Calculated properties

When Zn7Se4S2Te (Cm, #8) is calculated with PBEsol+D3(BJ) (remark: doubtful: it includes the strain energy of another functional's geometry), the enthalpy of formation is -0.54 eV atom⁻¹.